DFT results

LDA gives Pb substituting for Ag in Y2PdAg in Fm-3m (12.5% Pb) a density of states within about 0.4 eV of the Fermi energy of 0.712 states/eV per atom. PBEsol predicts that a neutral Pt vacancy defect (site 3 of 3) in Pt$_5$In in C2/m, #12 (supercell size: 36 atoms) has a density of states within about 0.4 eV of the Fermi energy of 0.861 states/eV per atom. evGW@r2SCAN gives Y$_2$SSe$_2$ in C2/m, #12 a calculated band gap of 2.96 eV. BEEF-vdW predicts that a Se dopant on a S site in La$_6$SbTe$_3$S$_2$ in C2/m, #12 (1/6 substitution) has a density of states within about 0.4 eV of the Fermi energy of 0.684 states/eV per atom. HSE06 gives ordered CsBaAs$_{0.5}$Sb$_{0.5}$ in P4mm, #99 a cell length a of 5.865 Å, a cell parameter along the c axis of 8.666 Å, a volumetric mass density of 4.106 g/cc, an avg. NN distance r$_{NN}$ of 3.458 Å and a mean shortest distance from Cs to any other atom of 3.685 Å. r2SCAN-L predicts that a Pb dopant on an Al site (site 1 of 3) in Sr$_2$Ag$_3$ZnAl$_4$ in P-4m2, #115 (Pb doping level: 25%) has a density of states within about 0.4 eV of the Fermi energy of 0.451 states/eV per atom. WC predicts that C substituting for B in SrRh2B2 in Fddd (1 in 12) has a density of states within about 0.4 eV of the Fermi energy of 0.269 states/eV per atom. HSE06 gives a neutral Ga-on-Rh antisite in CaRhGa3 in I4mm (25-atom cell, from the pure elements) (remark: doubtful: it includes the strain energy of another functional's geometry) an energy of formation of 1.00 eV. HSE06 gives ordered LaP$_{0.25}$Sb$_{0.75}$ in Cmmm, #65 (remark: doubtful: it includes the strain energy of another functional's geometry) an enthalpy of formation of -1.55 eV per atom. r2SCAN+rVV10 predicts that a (100)-oriented surface of MgPt$_2$In in I4/mmm, #139 (6.2 Å slab) has a surface energy of 1.55 J/m^2. PBEsol predicts that a Ti dopant on a Hf site in Hf$_4$Co$_7$Ge$_6$ in Im-3m, #229 (1/8 substitution) has a density of states within about 0.4 eV of the Fermi energy of 0.548 states/eV per atom. HSE06 gives H substituting for O in rock-salt CaO in Fm-3m (1 in 27) (remark: doubtful: it includes the strain energy of another functional's geometry) a substitutional energy of 6.72 eV. PBEsol+DMFT gives La$_3$Pt$_2$NiSn$_3$ in P-62m, #189 a largest lasting magnetic moment of any d shell in the paramagnetic regime of 0.060 μB, a largest instantaneous d-shell magnetic moment of 0.994 μB and a quasiparticle mass renormalisation of 1.062. r2SCAN+SOC gives neutral vanadium on the Nb site in Nb$_2$V$_5$Mo$_5$ in C2/m, #12 (36-atom cell, chemical potentials of the pure elements) (remark: doubtful: it includes the strain energy of another functional's geometry) an energy of formation of -0.09 eV. PBEsol gives a H dopant on an O site (6-fold site) in Ba$_3$SrTa$_2$O$_9$ in P-3m1, #164 (1/27 substitution) a substitutional energy of 5.15 eV. MACE-MPA-0 (machine-learned potential) gives the neutral Ne interstitial in Sn$_3$Te$_4$ in R-3m, #166 (Sn-rich limit, 28-atom supercell) (remark: doubtful: it includes the strain energy of another functional's geometry) an energy of formation of 0.27 eV.